{"formula": "CoNiCuSn", "sg": "P2₁/m, no. 11", "xc": "DFT-r2SCAN", "net magnetic moment μ [μB per atom]": 0.44}
{"formula": "stannous oxide", "sg": "Pmn2₁, no. 31", "case": "two-dimensional (2D) nanosheet, 4 ML", "xc": "rVV10", "⟨dNN⟩ [Å]": 2.166, "separation of the outermost nuclei along the surface normal [Å]": 20.41, "mean layer spacing [Å]": 5.906}
{"formula": "Hg2Zn3S4Se", "sg": "Imm2", "case": "(010) surface, 4.0 Å film", "xc": "DFT-PBEsol", "calculated min. direct gap [eV]": 1.506}
{"formula": "(0001) hexagonal close-packed technetium surface", "case": "film thickness 4.4 Å", "xc": "DFT-PBEsol", "work function Φ [eV]": 4.83, "measured": "Tc (P63/mmc): work function 4.58 eV (polycrystal)"}
{"formula": "(010) In₃PAs₂ surface", "sg": "Imm2, no. 44", "case": "film thickness 12.7 Å", "xc": "DFT (LDA)", "valence band maximum below the vacuum level [eV]": 5.09}
{"formula": "AuInSn", "case": "(110)-oriented slab, approximately 9 Å thick, with Al on the outermost In sites", "xc": "DFT-PBE", "⟨dNN⟩ [Å]": 2.770, "separation of the outermost nuclei along the surface normal [Å]": 7.828, "distance from a substituted site to the nearest host atom in the film [Å]": 2.663}
{"formula": "(010) PtNiGe₂ surface", "sg": "P2₁/m, no. 11", "case": "film thickness 7.2 Å", "xc": "DFT-PBE", "electronic density of states near the Fermi level (within about 0.2 eV) [states/eV per atom]": 0.501}
{"formula": "(010) Cd₃SSeTe surface", "sg": "Cm, no. 8", "case": "film thickness 4.3 Å", "xc": "AM05", "valence band maximum below the vacuum level [eV]": 5.71}
{"formula": "(001) orthorhombic manganese phosphide surface", "case": "film thickness 11.7 Å", "xc": "DFT-PBE", "⟨dNN⟩ [Å]": 2.277, "vertical distance between the film's topmost and bottommost nuclei [Å]": 10.97, "shortest interatomic distance d_min [Å]": 2.257}
{"formula": "PbFCl-type samarium oxychloride", "xc": "DFT-r2SCAN", "largest on-site spin moment [Bohr magnetons]": 4.913}
{"formula": "GeSi₄", "sg": "R3m, no. 160", "case": "neutral V_Si (site 4 of 8), 40-atom host supercell", "xc": "DFT-PBEsol", "calculated HOMO-LUMO gap [eV]": 0.000}
{"formula": "KHg2", "sg": "Imma", "case": "(110) surface, 11.2 Å film", "xc": "revPBE", "remark": "doubtful", "electronic density of states near the Fermi level (within about 0.2 eV) [states/eV per atom]": 0.333}
{"formula": "MgAl₂S₂Se₂", "sg": "R3̄m, no. 166", "case": "Au_Mg, biaxially strained by -2.4% in the ordered crystal's own (0001) plane, 1 out of 4", "xc": "DFT-HSE06", "calculated HOMO-LUMO gap [eV]": 0.000}
{"formula": "(112̄0) GaBP₂ surface", "sg": "P3m1, no. 156", "case": "film thickness 3.5 Å", "xc": "HSE06@PBE", "calculated E_gap [eV]": 1.98}
{"formula": "In₃GaSe₄", "sg": "Cm, no. 8", "case": "two-dimensional (2D) nanosheet, 2 ML", "xc": "HSE06@PBE", "calculated E_gap [eV]": 1.69}
{"formula": "MgZn₂O₃", "sg": "Cmc2₁, no. 36", "case": "Al_Zn (site 2 of 2), 1 out of 8", "xc": "DFT-PBE", "substitution energy [eV]": -2.39}
{"formula": "HfSnS₄", "sg": "C2/m, no. 12", "case": "two-dimensional (2D) nanosheet, 2 ML", "xc": "rev-vdW-DF2", "remark": "doubtful: the k-points may have missed a band edge, or a crossing of bands", "calculated E_gap [eV]": 0.24}
{"formula": "D019 WIr3", "sg": "P63/mmc", "xc": "optB88-vdW", "electronic density of states near the Fermi level (within about 0.4 eV) [states/eV per atom]": 0.582}
{"formula": "RuPb2", "sg": "P42/mnm", "case": "(100) surface, 10.1 Å film", "xc": "DFT-PBEsol", "surface energy [J/m^2]": 1.04}
{"formula": "ScGe2SbSe5", "case": "Bi substituting for Se (next to 6 Ge) in a sheet, 20% Bi", "xc": "DFT-PBEsol", "a [Å]": 3.911, "separation of the outermost nuclei along the surface normal [Å]": 13.74, "mean dopant-site bond length (CN = 6) [Å]": 2.995, "ΔA_atom/A_atom [%]": -0.475}
{"formula": "CsAgO", "sg": "I4/mmm", "case": "neutral H interstitial, 36-atom cell", "xc": "DFT-PBE", "maximum displacement of a host atom from its unrelaxed position [Å]": 0.329}
{"formula": "cubic Laves phase Au₂Bi", "case": "Cd_Au, 6.25% Cd-doped", "xc": "DFT-PBEsol", "electronic density of states near the Fermi level (within about 0.4 eV) [states/eV per atom]": 0.258}
{"formula": "WMoO₆", "sg": "Pm, no. 6", "xc": "DFT (LDA)", "remark": "doubtful: it includes the strain energy of another functional's geometry", "formation energy [eV per atom]": -2.27}
{"formula": "(001) beta-iron monoboride surface", "sg": "Pnma, no. 62", "case": "film thickness 8.0 Å", "xc": "optB86b-vdW", "net magnetic moment μ [μB per atom]": 0.85}